Simulation summary

amorphous SiO2 surface with an OH density of 4.1 nm⁻², reaction O-H* + MoCl5 → O-MoCl4* + HCl at a full inhibitor layer of tris(dimethylamino)(methyl)silane (bound by SiMe(NMe2)3 + H* → SiC5H15N2* + C2H7N; 1.4 per nm²), in-plane cell area 1.45 nm², pressure of the gas 10 Pa
functional: transition-state theory on r²SCAN+rVV10
remark: not checked against measurements; from a constrained structure, not a true saddle; one patch of a glass that a learned potential made; the adsorbed precursor is ionized, so this holds only at about one per cell; the slab has a lower form; with estimated vibrations
Arrhenius activation energy Ea with the adsorbed state as initial state, T = 400 °C: 0.61 eV
log10(A / s⁻¹) for the reaction from the adsorbed state at 400 °C: 12.2
log10 k_fwd (k_fwd in s⁻¹, adsorbed reactant) at 400 °C: 7.6

β-Si3N4(0001) surface terminated with 6.0 OH nm⁻² and 6.0 NH nm⁻², reaction O-H* + Ru(tmm)(CO)3 → O-Ru(CO)3(tmm·H)* (Ru(tmm)(CO)3 = tricarbonyl(trimethylenemethane)ruthenium) at a full inhibitor layer of bis(dimethylamino)dimethylsilane (bound by SiMe2(NMe2)2 + H* → SiC4H12N* + C2H7N; 2.0 per nm²), less one molecule per cell,, in-plane cell area 1.50 nm², pressure of the gas 10 Pa
functional: transition-state theory on optB88-vdW//r²SCAN+rVV10
remark: not checked against measurements; the slab has a lower form; with estimated vibrations
Arrhenius activation energy Ea with the adsorbed state as initial state, T = 250 °C: 1.31 eV
log10 k_fwd (k_fwd in s⁻¹, adsorbed reactant) at 250 °C: -0.2
log10 of the back-reaction rate constant in s⁻¹ at 250 °C: 2.6
log10(r_fwd / s⁻¹) per site at 250 °C, reverse reaction neglected: -5.8

amorphous Al2O3 surface with an OH density of 7.2 nm⁻², reaction O-H* + GaMe3 → O-GaMe2* + CH4 (GaMe3 = trimethylgallium) at a full inhibitor layer of aniline (bound by aniline + OH* → C6H6N* + H2O; 4.5 per nm²), less one molecule per cell,, in-plane cell area 1.11 nm², pressure of the gas 10 Pa
functional: transition-state theory on r²SCAN+rVV10
remark: not checked against measurements; a higher saddle may lie on the way; one patch of a glass that a learned potential made; the slab has a lower form; with estimated vibrations
Arrhenius activation energy Ea with the adsorbed state as initial state, T = 250 °C: 1.18 eV
log10(A / s⁻¹) for the reaction from the adsorbed state at 250 °C: 8.6
log10 k_fwd (k_fwd in s⁻¹, adsorbed reactant) at 250 °C: -2.8
log10 of the back-reaction rate constant in s⁻¹ at 250 °C: -3.9
log10 of the reactive sticking coefficient at 250 °C: -10.9

bare Ru(0001) slab, reaction Ru(dmbd)(CO)3 → C9H9O3Ru* + H* (by C-H scission; Ru(dmbd)(CO)3 = tricarbonyl(2,3-dimethylbutadiene)ruthenium) at a full inhibitor layer of (dimethylamino)trimethylsilane (bound by SiMe3(NMe2) → SiC5H14N* + ½ H2; 1.9 per nm²), in-plane cell area 1.57 nm², pressure of the gas 10 Pa
functional: transition-state theory on optB88-vdW//r²SCAN+rVV10
remark: not checked against measurements; the inhibitors move aside, over an unknown barrier; with estimated vibrations
Arrhenius activation energy Ea with the adsorbed state as initial state, T = 250 °C: 1.23 eV
log10 k_fwd (k_fwd in s⁻¹, adsorbed reactant) at 250 °C: -0.1
log10 of the back-reaction rate constant in s⁻¹ at 250 °C: 5.1
log10 of the reactive sticking coefficient at 250 °C: -13.2